Hf(CN2)2 [#60] | r²SCAN, without spin-orbit coupling, over all directions | electron effective mass m*: 1.11 m_e
Ba3Y2O6 [I4/mmm] | r²SCAN, without spin-orbit coupling, over all directions | electron effective mass m*: 1.31 m_e
BiSc3S6 [#11] | r²SCAN+rVV10 | electron effective mass m*: 1.17 m_e
rhombohedral BaTiO3 [#160] | r²SCAN+rVV10 | electron effective mass m*: 1.44 m_e [measured: BaTiO3 (P4mm): electron mass 6.5 m_e]